Simulation summary

When Ru(0001) with adsorbed CCHCH$_{2}$CC is calculated with RPBE//rev-vdW-DF2 (remark: the same calculation in rev-vdW-DF2 missed its lab check), the formation energy (against CH4(g) and H2(g)) is 6.40 eV.
We ran HSE on polar orthorhombic (Pca21) Hf0.5Zr0.5O2 with Y on 12.5% of the cation sites and compensating vacancies on 3.12% of the O sites (stress-free, one quasi-random Hf14Zr14Y4O62 cell, single domain, axis 1 the long one and 3 along the polarization as counted from fluorite) (remark: not checked against measurements; functionals disagree widely) and found that its piezoelectric constant e33 is -0.42 C/m².
We ran ωB97M-V//ωB97X-D3(BJ) on the gas-phase dissociation AlHEt⁺ → AlH + C2H5⁺ (remark: not checked against measurements) and found that its dissociation energy at 0 K is 3.20 eV.
When the gas-phase dissociation PH(SiH3)⁻ → PH⁻ + SiH3 is calculated with ωB97M-V//ωB97X-D3(BJ) (remark: not checked against measurements), the dissociation energy at 0 K is 3.72 eV.